Simulation summary

rock salt calcium oxide, +1.6% uniaxial deformation along [111] | DFT-PBE | electron effective mass m* 0.59 m_e [measured: unstrained CaO (phase not stated): electron mass = 0.68 m_e (700 to 800 K, polaron, Hall mobility)]